First-principles data

Q: What does HSE06 ΔSCF give for a Si atom (bonded to 4 O at 1.61 to 1.62 Å; bonded to the added O; 4.7 Å into the amorphous SiO2 from the interface) at interstitial O (charge -1; spin moment 1 μB; 4.1 Å into the amorphous SiO2 from the interface) in a stack of SiO2-covered Si(001) strained by 1.5% in biaxial compression (remark: atoms' shifts narrowly missed their lab check; one small model of the interface; the mean of any spin-split line; includes a wider rearrangement of the stack; atoms move off their sites; a lower structure may be missing; the frozen core made Si's shifts 12% too large in test molecules; includes this model's interface dipole; not converged with the cell's size)?
A: The binding-energy shift of the Si 2p photoemission line from its mean position in the defect-free Si interior is 3.76 eV.